First-principles data

Task: estimate the harmonic transition-state theory on RPBE//rev-vdW-DF2 result for the reaction CoCl* → Co* + Cl* on Al/Co-terminated CoAl(110) (remark: the program warned about an electronic state).
Answer: log10 k$_{fwd}$ (s⁻¹) at 200 °C 4.2, log10 k$_{fwd}$ (s⁻¹) at 300 °C 5.6 and log10 k$_{fwd}$ (s⁻¹) at 400 °C 6.6

Q: What does harmonic transition-state theory on optB88-vdW//rev-vdW-DF2 give for the elementary step SiO* → O* + Si* on the Si-terminated NiSi$_{2}$(111) slab (remark: the same calculation in rev-vdW-DF2 missed its lab check on barriers)?
A: The log10 k$_{fwd}$ (s⁻¹) at 200 °C is -2.9, the log10 k$_{fwd}$ (s⁻¹) at 300 °C is -0.1, the log10 k$_{fwd}$ (s⁻¹) at 400 °C is 1.9, the log10 of the reverse rate constant in s⁻¹ at 300 °C, per site at unit coverages is 7.8 and the log10 of the reactive uptake coefficient per gas-surface collision at T = 300 °C is 0.0.

Task: estimate the harmonic transition-state theory on rev-vdW-DF2 result for the reaction Al(CH2CHCH2)(C2H5)2* → Al(CH2CHCH2)(C2H5)* + C2H5* on Al/Ni-terminated NiAl(110) (remark: this method missed its lab check on barriers).
Answer: log10 k$_{fwd}$ (s⁻¹) at 200 °C 8.1, log10 k$_{fwd}$ (s⁻¹) at 300 °C 8.8, log10 k$_{fwd}$ (s⁻¹) at 400 °C 9.3, log10 of the reverse rate constant in s⁻¹ at 300 °C, per site at unit coverages 8.8 and log10 of the reactive uptake coefficient per gas-surface collision at T = 300 °C 0.0

Task: estimate the harmonic transition-state theory on rev-vdW-DF2 result for the reaction Mo((CH3)3CN)* → Mo(CH3C(CH2)(CH3)N)* + H* on Si-terminated Mo5Si3(110) (remark: this method missed its lab check on barriers).
Answer: log10 k$_{fwd}$ (s⁻¹) at 200 °C -7.4, log10 k$_{fwd}$ (s⁻¹) at 300 °C -3.9, log10 k$_{fwd}$ (s⁻¹) at 400 °C -1.5 and log10 of the reverse rate constant in s⁻¹ at 300 °C, per site at unit coverages -4.6

Task: estimate the harmonic transition-state theory on RPBE//rev-vdW-DF2 result for the reaction Ta(NH3)Br4* → Ta(NH2)Br4* + H* on N-terminated ε-TaN(10-11) (remark: a reactant or product has no intact minimum).
Answer: log10 k$_{fwd}$ (s⁻¹) at 200 °C 0.1, log10 k$_{fwd}$ (s⁻¹) at 300 °C 2.4 and log10 k$_{fwd}$ (s⁻¹) at 400 °C 3.9

Q: What does harmonic transition-state theory on rev-vdW-DF2 give for the MoO$_{2}$Br$_{2}$* + SiI$_{3}$* → MoO$_{2}$Br* + SiBrI$_{3}$* step on the (112) surface of tetragonal MoSi$_{2}$ with Si termination (remark: this method missed its lab check on barriers; further bonds break past the saddle)?
A: The log10 of the forward rate constant in site⁻¹ s⁻¹ at 200 °C and unit coverages is 7.5, the log10 of the forward rate constant in site⁻¹ s⁻¹ at 300 °C and unit coverages is 8.4 and the log10 of the forward rate constant in site⁻¹ s⁻¹ at 400 °C and unit coverages is 9.0.

Q: What does harmonic transition-state theory on optB88-vdW//rev-vdW-DF2 give for the elementary step *Al(CH$_{3}$)$_{3}$Cl + *MoO$_{2}$Cl → *Al(CH$_{3}$)$_{2}$Cl + *MoO$_{2}$(CH$_{3}$)Cl on the Mo(321) surface (remark: the same calculation in rev-vdW-DF2 missed its lab check on barriers; close to its periodic image, so may depend on the cell's size; the barrier may be far too high, as the path may not begin at the reactant's lowest pose; only an estimate, as no saddle converged)?
A: The log10 of the forward rate constant in site⁻¹ s⁻¹ at 200 °C and unit coverages is 10.9, the log10 of the forward rate constant in site⁻¹ s⁻¹ at 300 °C and unit coverages is 11.2, the log10 of the forward rate constant in site⁻¹ s⁻¹ at 400 °C and unit coverages is 11.5 and the log10 of the reverse rate constant in s⁻¹ at 300 °C, per site at unit coverages is 5.4.

Task: estimate the harmonic transition-state theory on r2SCAN+rVV10//rev-vdW-DF2 result for Ru(CH$_{2}$CHCH)* → Ru* + CH$_{2}$CHCH* on the Ru(0001) surface (remark: the same calculation in rev-vdW-DF2 missed its lab check on barriers).
Answer: log10 k$_{fwd}$ (s⁻¹) at 200 °C 9.6, log10 k$_{fwd}$ (s⁻¹) at 300 °C 10.2, log10 k$_{fwd}$ (s⁻¹) at 400 °C 10.6 and log10 of the reverse rate constant in s⁻¹ at 300 °C, per site at unit coverages 8.5

Q: What does harmonic transition-state theory on rev-vdW-DF2 give for the reaction Mo((CH3)3CN)2(N(CH3)2)* → Mo((CH3)3CN)2* + N(CH3)2* on Si-terminated Mo3Si(110) (remark: this method missed its lab check on barriers)?
A: The log10 k$_{fwd}$ (s⁻¹) at 200 °C is 7.8, the log10 k$_{fwd}$ (s⁻¹) at 300 °C is 8.6, the log10 k$_{fwd}$ (s⁻¹) at 400 °C is 9.2 and the log10 of the reverse rate constant in s⁻¹ at 300 °C, per site at unit coverages is 3.1.

Task: estimate the harmonic transition-state theory on RPBE//rev-vdW-DF2 result for the dissociation of adsorbed CH$_{3}$OH into adsorbed CH$_{3}$ and OH on the Si-terminated C54 TiSi$_{2}$(111) surface (remark: a structure isn't fully relaxed).
Answer: log10 k$_{fwd}$ (s⁻¹) at 200 °C 4.3, log10 k$_{fwd}$ (s⁻¹) at 300 °C 6.0, log10 k$_{fwd}$ (s⁻¹) at 400 °C 7.3, log10 of the reverse rate constant in s⁻¹ at 300 °C, per site at unit coverages -4.4 and log10 of the reactive uptake coefficient per gas-surface collision at T = 300 °C -11.6

Task: estimate the harmonic transition-state theory on r2SCAN+rVV10//rev-vdW-DF2 result for Al(C$_{2}$H$_{5}$)$_{3}$F* → Al(C$_{2}$H$_{5}$)$_{3}$* + F* on the Al-terminated RuAl(100) surface (remark: the same calculation in rev-vdW-DF2 missed its lab check on barriers; only an estimate, as no saddle converged).
Answer: log10 k$_{fwd}$ (s⁻¹) at 200 °C 5.8, log10 k$_{fwd}$ (s⁻¹) at 300 °C 6.6, log10 k$_{fwd}$ (s⁻¹) at 400 °C 7.2 and log10 of the reverse rate constant in s⁻¹ at 300 °C, per site at unit coverages 8.4

Task: estimate the harmonic transition-state theory on r2SCAN+rVV10//rev-vdW-DF2 result for the dissociation of adsorbed BH$_{2}$ into adsorbed BH and H on Rh(111) (remark: the same calculation in rev-vdW-DF2 missed its lab check on barriers; the slab's lower magnetic state isn't used).
Answer: log10 k$_{fwd}$ (s⁻¹) at 200 °C 13.0, log10 k$_{fwd}$ (s⁻¹) at 300 °C 13.1, log10 k$_{fwd}$ (s⁻¹) at 400 °C 13.1 and log10 of the reverse rate constant in s⁻¹ at 300 °C, per site at unit coverages 11.2

Q: What does harmonic transition-state theory on optB88-vdW//rev-vdW-DF2 give for the reaction cyclo[C(CH$_{2}$CH$_{3}$)(SiI)CHCHCHCH]* → cyclo[C(CH$_{2}$CH$_{3}$)(Si)CHCHCHCH]* + I* on Si-terminated CoSi$_{2}$(111) (remark: the same calculation in rev-vdW-DF2 missed its lab check on barriers; the saddle has no imaginary mode on a rigid slab; an earlier saddle may be higher)?
A: The log10 k$_{fwd}$ (s⁻¹) at 200 °C is 9.5, the log10 k$_{fwd}$ (s⁻¹) at 300 °C is 10.4, the log10 k$_{fwd}$ (s⁻¹) at 400 °C is 11.0 and the log10 of the reverse rate constant in s⁻¹ at 300 °C, per site at unit coverages is 6.9.

Task: estimate the harmonic transition-state theory on RPBE//rev-vdW-DF2 result for the reaction Hf(N(CH3)2)2(NH3)* → Hf(N(CH3)2)2(NH2)* + H* on Hf/N-terminated HfN(100) (remark: the program warned about an electronic state; the barrier may be too low, as DFT didn't follow the whole path).
Answer: log10 k$_{fwd}$ (s⁻¹) at 200 °C 7.4, log10 k$_{fwd}$ (s⁻¹) at 300 °C 8.2, log10 k$_{fwd}$ (s⁻¹) at 400 °C 8.7 and log10 of the reverse rate constant in s⁻¹ at 300 °C, per site at unit coverages 2.1

Task: estimate the harmonic transition-state theory on rev-vdW-DF2 result for the dissociation of adsorbed OC(O)C(O)O into adsorbed OC(O)CO and O on Cu(111) (remark: this method missed its lab check on barriers).
Answer: log10 k$_{fwd}$ (s⁻¹) at 200 °C 0.1, log10 k$_{fwd}$ (s⁻¹) at 300 °C 2.3, log10 k$_{fwd}$ (s⁻¹) at 400 °C 3.8 and log10 of the reverse rate constant in s⁻¹ at 300 °C, per site at unit coverages 9.8

Q: What does harmonic transition-state theory on r2SCAN+rVV10//rev-vdW-DF2 give for SiH$_{3}$SiHSiH$_{3}$(a) → SiH$_{3}$SiH(a) + SiH$_{3}$(a), CoSi(100), Co/Si termination (remark: the same calculation in rev-vdW-DF2 missed its lab check on barriers; the slab's lower magnetic state isn't used)?
A: The log10 k$_{fwd}$ (s⁻¹) at 200 °C is 2.3, the log10 k$_{fwd}$ (s⁻¹) at 300 °C is 4.2, the log10 k$_{fwd}$ (s⁻¹) at 400 °C is 5.5 and the log10 of the reverse rate constant in s⁻¹ at 300 °C, per site at unit coverages is 7.8.

Task: estimate the harmonic transition-state theory on r2SCAN+rVV10//rev-vdW-DF2 result for CH$_{4}$* dissociation to CH$_{3}$* and H* on NiSi(010) with mixed Ni/Si termination (indexed with b < a < c) (remark: the same calculation in rev-vdW-DF2 missed its lab check on barriers).
Answer: log10 k$_{fwd}$ (s⁻¹) at 200 °C -2.0, log10 k$_{fwd}$ (s⁻¹) at 300 °C 0.1, log10 k$_{fwd}$ (s⁻¹) at 400 °C 1.6, log10 of the reverse rate constant in s⁻¹ at 300 °C, per site at unit coverages -4.7 and log10 of the reactive uptake coefficient per gas-surface collision at T = 300 °C -11.2

Task: estimate the harmonic transition-state theory on r2SCAN+rVV10//rev-vdW-DF2 result for the surface reaction CH$_{2}$C_ads → CH$_{2}$_ads + C$_{ads}$ on Si-terminated WSi$_{2}$(112) in the tetragonal phase (remark: the same calculation in rev-vdW-DF2 missed its lab check on barriers; the surface itself rearranges; the saddle has no imaginary mode on a rigid slab; the saddle is mainly another motion than the bond's breaking).
Answer: log10 k$_{fwd}$ (s⁻¹) at 200 °C 0.7, log10 k$_{fwd}$ (s⁻¹) at 300 °C 2.8, log10 k$_{fwd}$ (s⁻¹) at 400 °C 4.4 and log10 of the reverse rate constant in s⁻¹ at 300 °C, per site at unit coverages 7.6

Q: What does harmonic transition-state theory on rev-vdW-DF2 give for the fragmentation of adsorbed Al(C$_{2}$H$_{5}$)(CH$_{3}$) into Al(CH$_{3}$) and C$_{2}$H$_{5}$ adspecies on Al-terminated Al$_{3}$Ti(110) (remark: this method missed its lab check on barriers; no saddle, as the path falls straight to the products)?
A: The log10 k$_{fwd}$ (s⁻¹) at 200 °C is 12.0, the log10 k$_{fwd}$ (s⁻¹) at 300 °C is 12.0, the log10 k$_{fwd}$ (s⁻¹) at 400 °C is 12.0 and the log10 of the reverse rate constant in s⁻¹ at 300 °C, per site at unit coverages is 11.5.

Q: What does harmonic transition-state theory on rev-vdW-DF2 give for the dissociation of adsorbed IrH(PF$_{3}$)$_{4}$ into adsorbed Ir(PF$_{3}$)$_{4}$ and H on Ir(111) (remark: this method missed its lab check on barriers; no saddle, as the path falls straight to the products; further bonds break past the saddle)?
A: The log10 k$_{fwd}$ (s⁻¹) at 200 °C is 10.6, the log10 k$_{fwd}$ (s⁻¹) at 300 °C is 10.8, the log10 k$_{fwd}$ (s⁻¹) at 400 °C is 10.9, the log10 of the reverse rate constant in s⁻¹ at 300 °C, per site at unit coverages is 3.0 and the log10 of the reactive uptake coefficient per gas-surface collision at T = 300 °C is -1.7.

Task: estimate the harmonic transition-state theory on rev-vdW-DF2 result for the reaction Al(CH3)2(Cp)* → Al(CH3)(Cp)* + CH3* on Al-terminated Al3Ta(110) (remark: this method missed its lab check on barriers; only an estimate, as no saddle converged).
Answer: log10 k$_{fwd}$ (s⁻¹) at 200 °C 6.8, log10 k$_{fwd}$ (s⁻¹) at 300 °C 7.9, log10 k$_{fwd}$ (s⁻¹) at 400 °C 8.6, log10 of the reverse rate constant in s⁻¹ at 300 °C, per site at unit coverages 8.4 and log10 of the reactive uptake coefficient per gas-surface collision at T = 300 °C 0.0

Task: estimate the harmonic transition-state theory on rev-vdW-DF2 result for the reaction Al(CH3CH(CH2)CH3)3F* + TiF3* → Al(CH3CH(CH2)CH3)2F* + Ti(CH3CH(CH2)CH3)F3* on Al-terminated γ-TiAl(110) (remark: this method missed its lab check on barriers).
Answer: log10 of the forward rate constant in site⁻¹ s⁻¹ at 200 °C and unit coverages 8.5, log10 of the forward rate constant in site⁻¹ s⁻¹ at 300 °C and unit coverages 9.2, log10 of the forward rate constant in site⁻¹ s⁻¹ at 400 °C and unit coverages 9.7 and log10 of the reverse rate constant in s⁻¹ at 300 °C, per site at unit coverages 3.2

Q: What does harmonic transition-state theory on optB88-vdW//rev-vdW-DF2 give for the reaction SiHI(a) → SiI(a) + H(a) on δ-Ni$_{2}$Si(100), Ni termination, b < a < c axis convention (remark: the same calculation in rev-vdW-DF2 missed its lab check on barriers)?
A: The log10 k$_{fwd}$ (s⁻¹) at 200 °C is 11.1, the log10 k$_{fwd}$ (s⁻¹) at 300 °C is 11.5 and the log10 k$_{fwd}$ (s⁻¹) at 400 °C is 11.8.

Q: What does harmonic transition-state theory on RPBE//rev-vdW-DF2 give for the dissociation of adsorbed CH$_{3}$I into adsorbed CH$_{3}$ and I on Co(0001)?
A: The log10 k$_{fwd}$ (s⁻¹) at 200 °C is 10.7, the log10 k$_{fwd}$ (s⁻¹) at 300 °C is 11.3, the log10 k$_{fwd}$ (s⁻¹) at 400 °C is 11.7, the log10 of the reverse rate constant in s⁻¹ at 300 °C, per site at unit coverages is 0.5 and the log10 of the reactive uptake coefficient per gas-surface collision at T = 300 °C is -2.6.